Computed values

- aminated monoclinic HfO2(001) surface with 3.8 NH2 and 3.8 OH groups per nm² (all in bridging sites), reaction C6H6N* + H* → aniline at a full inhibitor layer of aniline (bound by aniline + NH2* → C6H6N* + NH3; 3.8 per nm²), 1.06 nm² supercell: transition-state theory on HSE06-D3(BJ)//r2SCAN+rVV10 (remark: r2SCAN+rVV10 missed its lab check on layers' densities and losses; the slab has a lower form) E_a(forward, 250 °C) in the Arrhenius rate law 0.79 eV, lg(k_forward/s⁻¹) at 250 °C 5.8, log10 of the rate constant of the reverse reaction in s⁻¹ at 250 °C 6.7, Arrhenius desorption energy E_des of the gaseous product, T = 250 °C 1.67 eV, log10 of the first-order rate constant for desorption of the gaseous product in s⁻¹ at 250 °C 1.9
- Mo (110), bare, reaction C6H17N2Si* → CH2* + C5H15N2Si* at a full inhibitor layer of bis(dimethylamino)dimethylsilane (bound by SiMe2(NMe2)2 → SiC6H17N2* + ½ H2; 2.0 per nm²), 1.54 nm² supercell: transition-state theory on rev-vdW-DF2//r2SCAN+rVV10 (remark: r2SCAN+rVV10 missed its lab check on layers' densities and losses; with estimated vibrations) E_a(forward, 250 °C) in the Arrhenius rate law 0.18 eV, lg(k_forward/s⁻¹) at 250 °C 11.1, log10 of the site-normalised forward rate (s⁻¹) at 250 °C, reverse step neglected 11.1
- bare Cu(110), reaction C5H14NSi* → CH2* + C4H12NSi* at a full inhibitor layer of (dimethylamino)trimethylsilane (bound by SiMe3(NMe2) → SiC5H14N* + ½ H2; 1.9 per nm²), 1.08 nm² cell: transition-state theory on rev-vdW-DF2//r2SCAN+rVV10 (remark: r2SCAN+rVV10 missed its lab check on layers' densities and losses; the saddle may be that of another motion; with estimated vibrations) E_a(forward, 250 °C) in the Arrhenius rate law 1.33 eV, lg(k_forward/s⁻¹) at 250 °C 0.7, log10 of the site-normalised forward rate (s⁻¹) at 250 °C, reverse step neglected 0.7
- W (110), bare, reaction C11H26NSi* → C8H17* + C3H9NSi* at a full inhibitor layer of (dimethylamino)dimethyl(octyl)silane (bound by SiMe2(nOct)(NMe2) → SiC11H26N* + CH3*; 1.3 per nm²), 1.48 nm² supercell: transition-state theory on rev-vdW-DF2//r2SCAN+rVV10 (remark: r2SCAN+rVV10 missed its lab check on layers' densities and losses; an unconfirmed saddle; the saddle may be that of another motion; with estimated vibrations) E_a(forward, 250 °C) in the Arrhenius rate law 0.63 eV, lg(k_forward/s⁻¹) at 250 °C 7.4, log10 of the site-normalised forward rate (s⁻¹) at 250 °C, reverse step neglected 7.4
- Ru (0001), bare, reaction C2H5S* → C2H5* + S* at a full inhibitor layer of diethyl disulfide (bound by Et2S2 → 2 C2H5S*; 2.5 per nm²), 1.57 nm² supercell: transition-state theory on optB88-vdW//r2SCAN+rVV10 (remark: r2SCAN+rVV10 missed its lab check on layers' densities and losses; with estimated vibrations) E_a(forward, 250 °C) in the Arrhenius rate law 0.49 eV, lg(k_forward/s⁻¹) at 250 °C 8.5, log10 of the site-normalised forward rate (s⁻¹) at 250 °C, reverse step neglected 8.5
- bare TiN(100) slab, reaction CH3O3S* → CH3O2S* + O* at a full inhibitor layer of methanesulfonic acid (bound by MeSO3H → CH3SO3* + ½ H2; 5.6 per nm²), 1.78 nm² supercell: transition-state theory on r2SCAN+rVV10 (remark: this method missed its lab check on layers' densities and losses; with estimated vibrations) E_a(forward, 250 °C) in the Arrhenius rate law 2.01 eV, log10 of the forward-reaction A-factor (in 1/s) at 250 °C 13.8, lg(k_forward/s⁻¹) at 250 °C -5.6, log10 of the site-normalised forward rate (s⁻¹) at 250 °C, reverse step neglected -5.6